First-principles data

AgBrCl in No. 11, two-dimensional crystal, layer count 1
functional: r2SCAN+D3(BJ)
avg. NN distance r_NN: 2.506 angstrom
thickness t measured between outermost atomic centres: 3.298 angstrom
unit-cell edge length a: 3.584 angstrom
unit-cell parameter b: 7.295 angstrom

ZrNbNO₃(100) slab in No. 4, film 5.0 angstroms in thickness
functional: WC
ionization potential: 6.70 eV